[harmonic transition-state theory on RPBE//rev-vdW-DF2] reaction Hf(NH3)Cp2* → HfCp2* + NH3* on Hf/N-terminated HfN(100) (remark: the saddle has no imaginary mode on a rigid slab): log10 of the forward rate constant in s⁻¹ (200 °C) = 9.9, log10 of the forward rate constant in s⁻¹ (300 °C) = 10.4, log10 of the forward rate constant in s⁻¹ (400 °C) = 10.8, log10 of the backward rate constant in s⁻¹ (300 °C, per site at unit coverages) = 2.4
[harmonic transition-state theory on optB88-vdW//rev-vdW-DF2] *IrO(CH2CHCH2) → *Ir(CH2CHCH2) + *O over Ir(100) (remark: the same calculation in rev-vdW-DF2 missed its lab check on barriers): log10 of the forward rate constant in s⁻¹ (200 °C) = 5.4, log10 of the forward rate constant in s⁻¹ (300 °C) = 6.7, log10 of the forward rate constant in s⁻¹ (400 °C) = 7.7, log10 of the backward rate constant in s⁻¹ (300 °C, per site at unit coverages) = 6.0